First-principles data

- MoZrSi4C6 (No. 25), neutral C-on-Si antisite (CSi) (site 3 of 4), pure-element reservoirs, 48-atom supercell: r2SCAN+SOC (remark: doubtful: it includes the strain energy of another functional's geometry) ΔEf 4.5 eV
- Cr3N (No. 149), neutral interstitial He atom (He_i), supercell of 24 atoms, under nitrogen-rich conditions: PBEsol ΔEf 3.6 eV
- TlSnCl3 (P-1), neutral Sn interstitial, 30-atom cell, from the pure elements: rVV10 ΔEf 1.3 eV
- Mo2SSeTe2 (Pm), neutral S-on-Mo antisite (next to 1 S, 1 Se and 4 Te), 36-atom cell, from the pure elements: LDA (remark: doubtful: it includes the strain energy of another functional's geometry) ΔEf 3.8 eV